TiSiN (I-4m2) by PW91 → D(E) averaged from about 0.2 eV below to about 0.2 eV above E_F 0.741 states/eV per atom
bcc Cr by RPBE → D(E) averaged from about 0.2 eV below to about 0.2 eV above E_F 0.697 states/eV per atom, average electron speed at the Fermi level 5.766 10⁵ m/s
TiWHfC (P-6m2) by PBEsol → D(E) averaged from about 0.2 eV below to about 0.2 eV above E_F 0.867 states/eV per atom
IrO2 (P42/mnm), at 6 GPa by LDA → D(E) averaged from about 0.2 eV below to about 0.2 eV above E_F 0.441 states/eV per atom